MACE-MPA-0 (machine-learned potential) run on HfCo2Si2 [I4/mmm], Zr dopant on a Hf site, 1 out of 5 finished: substitution energy = -0.3 eV
vdW-DF-cx run on BaPdN [P42/mmc], O substituting for N, 1 in 8 (remark: doubtful: it includes the strain energy of another functional's geometry) finished: substitution energy = -2.5 eV
PET-OMat-S (machine-learned potential) run on orthorhombic TaLaO4, Cu dopant on a Ta site, 1 out of 4 finished: substitution energy = 11.6 eV
SevenNet-0 (machine-learned potential) run on CrMoW3N5 [P3m1], Ta dopant on a Mo site, 1 out of 4 finished: substitution energy = -1.0 eV
r2SCAN run on Y5Si3 [P63/mcm], Zr dopant on an Y site (8-fold site), 1 out of 20 finished: substitution energy = 0.3 eV
SevenNet-0 (machine-learned potential) run on Pt3VLa2Si4 [P-4m2], Al dopant on a Si site (site 2 of 3), 1 out of 16 finished: substitution energy = -0.2 eV
PBEsol run on ScLaGeO5 [C2/c], Y dopant on a La site, 1 out of 4 finished: substitution energy = 0.2 eV
PET-MAD-S 1.6 (machine-learned potential) run on WNb3Si2C6 [P3m1], Ga dopant on a Si site (site 1 of 2), 1 out of 6 finished: substitution energy = 0.6 eV